Simulation summary

surface reaction Ni(CH₂CHCH₂)(ads) + H(ads) → Ni(ads) + CH₃CHCH₂(ads) on Ni/Si-terminated NiSi(111) / optB88-vdW//rev-vdW-DF2 (remark: this method puts whole depositions too far uphill) / energy change of the surface reaction, each species adsorbed on its own 0.00 eV